First-principles data

CSiO4 (P21, no. 4), neutral oxygen vacancy (V_O) (site 3 of 4), 24-atom simulation cell, with respect to the elemental phases
functional: r²SCAN
ΔE_f: 5.24 eV

BiSb3S2Te4 (Pm), sheet, 1 layer
functional: DFT-LDA
remark: doubtful
EA: 4.52 eV

BaRhPdSb2 (P4/nmm)
functional: PET-MAD-S 1.6 (machine-learned potential)
single-crystal elastic constant C44: 26.81 GPa
Poisson's ratio ν_H in the Hill approximation: 0.340
v_L (polycrystal): 3.880 km/s
v_t (polycrystal): 1.908 km/s
elastic Debye temperature θ_D: 222.1 K

hafnium zirconium titanium sulfide Hf2ZrTiS8 (P3m1, no. 156), neutral sulfur vacancy (V_S) (site 8 of 8), 36-atom simulation cell, with respect to the elemental phases
functional: r2SCAN+D3(BJ)-ATM
ΔE_f: 4.44 eV

ScAlO3 perovskite (Pnma), Rh substituting for Sc, 1 in 8
functional: HSE
lattice constant a: 5.213 Å
lattice parameter b: 7.209 Å
c-axis lattice parameter: 4.934 Å
lattice volume change on a per-atom basis: 0.229 %

In2Al2P3As (R3m, no. 160), sulfur substitutional on arsenic (S_As) (next to 3 Al and 1 In), 1/6 substitution
functional: r2SCAN+rVV10
remark: doubtful
total spin magnetic moment of the cell: 0.500 μB
largest on-site spin moment: 0.044 μB

titanium hafnium niobium carbide TiHfNbC3 (I4mm, no. 107)
functional: PET-OMAD-S (machine-learned potential)
incompressibility: 253 GPa

Sr2Pd3ZnAl4 (P-4m2)
functional: GGA-PBEsol
volume: 19.8 Å^3/atom

1T-NbTe2 (P-3m1)
functional: PBEsol+DMFT
maximum PM-phase persistent d-shell moment: 0.224 μB
largest instantaneous d-shell magnetic moment: 1.774 μB

cobalt vanadium oxide Co2V2O7 (C2/m, no. 12), (110) surface plane, slab thickness = 9.8 Å
functional: HSE
⟨d_NN⟩: 1.757 Å
geometric slab thickness excluding atomic radii: 9.430 Å
smallest interatomic separation: 1.676 Å

intermetallic TaNb2, (001)-oriented slab, ≈10-Å-thick layer
functional: PBEsol+SOC
density of electronic states g(E) within roughly 0.2 eV on either side of the Fermi level: 1.075 states/eV per atom

intermetallic Sc2CoNiGa10 (P4/mmm, no. 123), neutral carbon in an interstitial position (C_i), 28-atom simulation cell, with respect to the elemental phases
functional: HSE
remark: doubtful: it includes the strain energy of another functional's geometry
ΔE_f: 2.09 eV